Simulation summary

formula, space group, theory, avg. m_h* [mₑ]
alpha-bismuth(I) iodide, C2/m, "r²SCAN+rVV10, averaged at 300 K", 0.70
trigonal CdAl2Te4, P-3m1, "r²SCAN, averaged at 300 K", 0.81